DFT results

compound	space group	system	functional	strain energy E_s [meV atom⁻¹]	uniaxial stress (tension positive) [GPa]
ZrHfSi2O8	I-4	uniaxial strain ∥ [001]: +1%	PET-MAD-S 1.6 (machine-learned potential)	0.835	2.664